Within PBE0, Ge on Al's site next to Y on Al's site in wurtzite AlN (P63mc) (remark: the host may rearrange around Ge_Al–Y_Al(-1)) is found to have a pair binding energy ((Ge_{Al}–Y_{Al})[-] formed from Ge_{Al}[-] + Y_{Al}[0], energy cost of separating the pair) of 0.37 eV.